Computed values

1. bismuth germanate (Bi₄Ge₃O₁₂) (#139), [110] axis strained uniaxially by +4.5%: rev-vdW-DF2 onset of strong absorption (10 per μm) 3.484 eV, reflectance at 589 nm 22.52 %, refractive index at 589 nm 2.804, extinction coefficient at 589 nm 0.072, refractive index at 193 nm 2.362, extinction coefficient at 193 nm 2.016; vs observed: unstrained Bi4Ge3O12 (phase not stated): refractive index 2.15 (emission peak 480 nm)
2. Fr2NiH4 (I4/mmm), at 4.5 GPa: DFT-r2SCAN onset of strong absorption (10 per μm) 2.988 eV, reflectance at 589 nm 13.42 %, refractive index at 589 nm 2.121, extinction coefficient at 589 nm 0.240, refractive index at 193 nm 2.010, extinction coefficient at 193 nm 0.413